{"formula": "CaThNb₂O₈", "sg": "C2", "xc": "DFT-r2SCAN", "total magnetic moment per atom [Bohr magnetons per atom]": 0.00}
{"formula": "Pt4Zn3Ge3Si2", "sg": "P-43m", "xc": "DFT-r2SCAN", "fraction of incident solar radiation absorbed by a flat surface [%]": 29, "negative of the ratio of the real to the imaginary part of the permittivity at 633 nm": 1.33, "reflectance at 633 nm [%]": 73, "daylight transmittance at a film thickness of 10 nm [%]": 45, "reflectance difference between polarizations at 633 nm [points]": 0}
{"formula": "PbGa₂SiS₆", "sg": "P1", "xc": "r2SCAN, of the electrons alone, at long wavelengths", "Δn": 0.167, "refractive index n": 2.445}
{"formula": "Ba2PbThO6", "sg": "R-3", "xc": "DFT-r2SCAN", "hole effective mass in the heaviest direction [mₑ]": 1.18, "energy separation to the next band at the valence band maximum [eV]": 0.00, "smallest splitting between the lowest and next conduction bands near the conduction band minimum [eV]": 2.74, "minimum energy spacing between the highest and second-highest valence bands near the band edge [eV]": 0.00, "abs(E_c↑ − E_c↓) [eV]": 0.00, "depth of the highest opposite-spin valence state below the valence band maximum [eV]": 0.00}
{"formula": "Ca₄Ga₃Al₃O₁₃", "sg": "P4̄3n", "xc": "DFT-r2SCAN", "hydrostatic piezoelectric coefficient d_h [pC/N]": 0.0, "maximum shear piezoelectric coefficient [pC/N]": 8.0, "highest piezoelectric coupling k² for thickness-shear vibration [%]": 3.6}
{"formula": "Ge(SeO₃)₂", "sg": "Pa3̄", "xc": "r2SCAN+D4", "cell volume per atom [Å^3/atom]": 13.0}
{"formula": "Li₂Ca₄Si₂O₉", "sg": "I4̄2m", "xc": "DFT-r2SCAN", "cell volume per atom [Å^3/atom]": 12.0}
{"formula": "ZrAs₂ (zirconium diarsenide)", "sg": "Pnma", "xc": "DFT-r2SCAN", "density ρ [g/cm3]": 6.95, "E_compound − E_competing phases [meV per atom]": -71, "cohesive energy per atom [eV/atom]": 4.77, "DOS at E_F [per eV per atom]": 0.12}